DFT results

NbScN2O (space group Cmmm) (uniaxially strained by +2% along [010]) was studied in GGA-PBE, where its longest Sc–neighbour distance in the first coordination sphere equals 1.884 angstrom and its average lateral strain equals -0.720 %. ScGeSbTe4 (space group Cmme) (under biaxial strain of +1.6% in the (001) plane) was studied in GGA-PBE, where its longest Sc–neighbour distance in the first coordination sphere equals 3.005 angstrom and its out-of-plane strain ε⊥ for the (001) orientation equals -1.158 %.